trigonal WMoS$_3$Te (No. 156), +3% (0001) biaxial strain by PBE+D3(BJ) -> strain-induced change in total energy 23.78 meV atom⁻¹, mean in-plane stress (negative in compression) 6.563 GPa
chalcopyrite CuInSe$_2$, +1% (110) biaxial strain by PET-OMAD-S (machine-learned potential) -> strain-induced change in total energy 1.443 meV atom⁻¹, mean in-plane stress (negative in compression) 0.956 GPa